Computed values

Q: What does SevenNet-l3i5 (machine-learned potential) give for Sc₂InAlGa₂N₆ in Pm?
A: The shear modulus (VRH average) is 69.23 GPa, the Young's modulus (Voigt–Reuss–Hill average) is 178.6 GPa, the ω_max(Γ) of the simulation cell is 648.4 cm⁻¹, the mixing energy relative to Sc₂InGa₃N₆ and Sc₂InAl₃N₆ in the Pm structure is 2.802 meV/atom, the isotropic Poisson ratio (VRH) is 0.290 and the isotropic aggregate VP is 6.341 km/s.